Calculated properties

With HSE06, we obtain for FeMn2Ni7Pt2 (Cmmm, No. 65) a DOS within ~0.4 eV of E_F of 0.256 states/eV per atom, a near-E_F spin polarization of -11.77 % and a largest single-site spin moment (m_max) of 4.032 μ_B. Calculations on neutral V_Cr in CrF6Hg (R-3, No. 148) (32-atom cell) with PBEsol yield a DOS within ~0.4 eV of E_F of 0.579 states/eV per atom, a near-E_F spin polarization of 64.06 %, a cell spin magnetic moment of 2 μ_B and a largest single-site spin moment (m_max) of 0.759 μ_B. With PBEsol, we obtain for neutral V_Sc (next to 3 Pd, 4 Pt and 1 Rh) in PdPt2RhSc4 (R-3m, No. 166) (32-atom cell) a DOS within ~0.4 eV of E_F of 0.576 states/eV per atom. With PBEsol, we obtain for Ag5Nb2Pd3Pt2 (Cm, No. 8) a DOS within ~0.4 eV of E_F of 0.600 states/eV per atom, a G_VRH of 60.91 GPa, a polycrystalline Young's modulus (Hill) of 164.2 GPa, a frequency of the highest optical mode at Γ in the computed cell of 209.4 cm⁻¹, a ΔH_mix relative to NbPtPd4 (Cmmm) and NbPtAg4 (Cmmm) of -30.21 meV per atom and an isotropic Poisson ratio (VRH) of 0.348. Calculations on neutral P_Ni (site 1 of 3) in Ca2Ni4P3Zn (P-4m2, No. 115) (30-atom cell) with HSE06 yield a DOS within ~0.4 eV of E_F of 0.294 states/eV per atom. With rMS-RPBEl, we obtain for Nb3SeTe7W (Cm, No. 8) a DOS within ~0.4 eV of E_F of 0.628 states/eV per atom. With HISS, we obtain for Fe_Mn (next to 6 Te and 1 Ti) in CrMn2Te6Ti (R3, No. 146) (1 in 8) a DOS within ~0.4 eV of E_F of 0.376 states/eV per atom, a near-E_F spin polarization of 16.60 %, a cell spin magnetic moment of 9.539 μ_B and a largest single-site spin moment (m_max) of 4.615 μ_B. Calculations on a vanadium-for-Mo substitution in MoTa3W2 (P3m1, No. 156) (1 in 6) with r²SCAN+rVV10 yield a DOS within ~0.4 eV of E_F of 0.755 states/eV per atom. Calculations on Rh3SnSr2 (R-3m, No. 166) with PBEsol yield a DOS within ~0.4 eV of E_F of 0.657 states/eV per atom. Calculations on Gd substituting for Nb in A15 Nb3Pt (Pm-3n) (1 in 24) with PBEsol yield a DOS within ~0.4 eV of E_F of 1.028 states/eV per atom, a near-E_F spin polarization of -0.55 %, a cell spin magnetic moment of 6.75 μ_B and a largest single-site spin moment (m_max) of 6.873 μ_B. With HSE06, we obtain for Pt substituting for Pd in VPd12 (Im-3) (8.33% Pt) a DOS within ~0.4 eV of E_F of 0.804 states/eV per atom. Calculations on Ca2Ga6La (P-31m, No. 162) with PBEsol yield a DOS within ~0.4 eV of E_F of 0.501 states/eV per atom. Calculations on neutral V_Ta (site 2 of 2) in PtSe8SnTa2 (P3m1, No. 156) (36-atom cell) with r²SCAN+D3(BJ) yield a DOS within ~0.4 eV of E_F of 0.313 states/eV per atom. Calculations on neutral Zn_Rh in Ag3RhZn4 (P4/mmm, No. 123) (32-atom cell) with PBEsol yield a DOS within ~0.4 eV of E_F of 0.276 states/eV per atom. Calculations on CuGeTi (I4/mmm, No. 139) with HSE06 yield a DOS within ~0.4 eV of E_F of 0.282 states/eV per atom. Calculations on Ge6Na (Cmcm, No. 63) with GFN1-xTB (tight binding) (remark: doubtful: it relaxed to a cell whose proportions differ from the given one's by over 8%) yield a DOS within ~0.4 eV of E_F of 0.270 states/eV per atom. Calculations on Ce_Zr in AlB2-type zirconium diboride (1 in 8) with v2-sregTM yield a DOS within ~0.4 eV of E_F of 0.275 states/eV per atom. With r2SCAN, we obtain for Pb substituting for Sn in U2Ru2Sn (P4/mbm) (1 in 6) a DOS within ~0.4 eV of E_F of 1.838 states/eV per atom. Calculations on Mn_Mg (14-fold site) in AlMg4Sc5 (P4/mmm, No. 123) (1 in 16) with r2SCAN yield a DOS within ~0.4 eV of E_F of 0.821 states/eV per atom. With HSE06, we obtain for neutral N_i in AgBaGa6 (P4/mmm, No. 123) (32-atom cell) (remark: doubtful: the average over energy may be far from the value at the Fermi level itself, and can even change the other way) a DOS within ~0.4 eV of E_F of 0.224 states/eV per atom. Calculations on a two-dimensional crystal of Hf2Se10Ti2V with PBEsol yield a DOS within ~0.4 eV of E_F of 0.358 states/eV per atom, a near-E_F spin polarization of 34.48 % and a largest single-site spin moment (m_max) of 1.026 μ_B. With HSE06, we obtain for Ge3Sc5 (P63/mcm, No. 193) a DOS within ~0.4 eV of E_F of 0.390 states/eV per atom. Calculations on Te_Se in Pd3Se2Tl2 (R-3m, No. 166) (1 in 8) with LDA yield a DOS within ~0.4 eV of E_F of 0.531 states/eV per atom. Calculations on neutral V_Ag (site 2 of 4) in Ag7Cu (P4/mmm, No. 123) (32-atom cell) with r²SCAN+SOC yield a DOS within ~0.4 eV of E_F of 0.270 states/eV per atom.